{"formula": "CoPdS2", "sg": "P-6m2", "xc": "HSE06 hybrid DFT", "bulk modulus [GPa]": 122}
{"formula": "rhombohedral Al4C3", "xc": "GGA-PBEsol", "bulk modulus [GPa]": 166, "observed": "bulk modulus = 233 GPa"}
{"formula": "Ti2In3", "sg": "Fdd2", "xc": "PET-OMat-S (machine-learned potential)", "bulk modulus [GPa]": 78}
{"formula": "Ca2Ni3", "sg": "P-3m1", "xc": "GGA-PBEsol", "bulk modulus [GPa]": 43}
{"formula": "TiTa4W5", "sg": "P4/mmm", "xc": "PET-OMAD-S (machine-learned potential)", "bulk modulus [GPa]": 221}
{"formula": "Lu4InGaN2", "sg": "P-6m2", "xc": "GGA-PBEsol", "bulk modulus [GPa]": 105}
{"formula": "Ti9Hg3CN2", "sg": "P-3m1", "xc": "MACE-MPA-0 (machine-learned potential)", "bulk modulus [GPa]": 122}
{"formula": "Ta2PtAl3", "sg": "R-3m", "xc": "EAM (force field)", "remark": "doubtful: it relaxed to a cell whose proportions differ from the given one's by over 8%", "bulk modulus [GPa]": 133}
{"formula": "Kr", "sg": "P63/mmc", "xc": "r²SCAN+D3(BJ)", "bulk modulus [GPa]": 3, "observed": "Kr (fcc, Fm-3m): bulk modulus = 3.5 GPa (0 K, adiabatic)"}
{"formula": "Li2HgSnSSe3", "sg": "Cm", "xc": "PET-OMAD-S (machine-learned potential)", "bulk modulus [GPa]": 34}
{"formula": "Co5Si", "sg": "Cmmm", "xc": "MACE-MPA-0 (machine-learned potential)", "bulk modulus [GPa]": 211}
{"formula": "NF", "sg": "P-1", "xc": "rev-vdW-DF2", "bulk modulus [GPa]": 6}